Sn5Si7 (space group P1), neutral Si vacancy (site 1 of 7), 24-atom cell, Sn-rich | PET-MAD-S 1.6 (machine-learned potential) | defect formation energy 0.93 eV
AgAl (space group Pmmn), neutral H interstitial, under -1.2% of biaxial strain in the (010) plane, 32-atom cell, Ag-rich | MACE-MPA-0 (machine-learned potential) | defect formation energy 0.64 eV
CaZrNb2O8 (space group C2), neutral Nb vacancy (site 1 of 2), 24-atom cell, from the pure elements | vdW-DF (remark: doubtful: it includes the strain energy of another functional's geometry) | defect formation energy 15.52 eV
ScInAlAs3 (space group P3m1), neutral Al-on-As antisite defect (next to 3 In and 3 Sc), 24-atom cell, from the pure elements | DFT-PBEsol | defect formation energy 2.01 eV
In3Ga3PAs5 (space group R3), neutral As-on-Ga antisite defect, 24-atom cell, from the pure elements | DFT-r2SCAN (remark: doubtful: it includes the strain energy of another functional's geometry) | defect formation energy 2.10 eV
ordered Cd0.5Hg0.5Se (space group P1), neutral O interstitial, 24-atom cell, from the pure elements | DFT-PBE (remark: doubtful: it includes the strain energy of another functional's geometry) | defect formation energy 0.56 eV
ordered Zr0.5Ti0.5N (space group R-3m), neutral N vacancy, 28-atom cell, from the pure elements | DFT-PBEsol | defect formation energy 3.06 eV
orthorhombic SiSe2, neutral Se vacancy, 36-atom cell, Si-rich | r2SCAN+rVV10 (remark: doubtful: it includes the strain energy of another functional's geometry) | defect formation energy 1.56 eV
B1 RbF, neutral F vacancy, 32-atom cell, Rb-rich | r2SCAN+rVV10 (remark: doubtful: it includes the strain energy of another functional's geometry) | defect formation energy 0.48 eV
Ge5SiN8 (space group F-43m), neutral N vacancy (next to 3 Ge and 1 Si), 28-atom cell, from the pure elements | PET-OMAD-S (machine-learned potential) | defect formation energy 3.02 eV
rock salt SnTe (space group Fm-3m), neutral Li interstitial, 32-atom cell, Sn-rich | DFT-PBE (remark: doubtful) | defect formation energy -0.51 eV
Al4SiO8 (space group C2/m), neutral Al interstitial, 26-atom cell, from the pure elements | DFT-PBE (remark: doubtful: it includes the strain energy of another functional's geometry) | defect formation energy 3.65 eV
TiTaRu2 (space group P4/mmm), neutral Ta vacancy, 32-atom cell, from the pure elements | DFT-PBE | defect formation energy 1.00 eV
ScAl2InO6 (space group R3), neutral Al vacancy (site 1 of 2), 40-atom cell, from the pure elements | DFT-r2SCAN | defect formation energy 13.04 eV
ordered AlP0.5Sb0.5 (space group R3m), neutral Al-on-Sb antisite defect, 28-atom cell, from the pure elements | PET-OMat-S (machine-learned potential) | defect formation energy 1.98 eV
AuCuAl4 (space group Cccm), neutral Au vacancy, 36-atom cell, from the pure elements | WC (remark: doubtful: it includes the strain energy of another functional's geometry) | defect formation energy 1.43 eV